compound, symmetry, case, theory, work function Φ [eV]
YCu4As2, P42/mnm, "(100) surface, 11.0 Å film", PBEsol, 4.66